Simulation summary

| Compound | System | Theory | Remark | Quadrupole coupling C_Q of ¹⁷O [MHz] |
|---|---|---|---|---|
| amorphous InGaZnO4 | O atom (bonded to 3 In and 1 Ga; 3.98 Å from the defect) at interstitial H (charge -1; as H on metal; nearest metals Zn at 1.7 Å, In at 1.9 Å, Zn at 2.4 Å, In at 3.1 Å and Ga at 3.5 Å) | LAK on r²SCAN geometries | such values missed their lab check; a learned potential made the glass; usually not the lowest form at this charge | -2.52 |